PW91 gives Nb2CN (Pmmn) (+2% [001] uniaxial strain) an electronic DOS in a window of about ±0.2 eV centered on the Fermi energy of 0.422 states/eV per atom.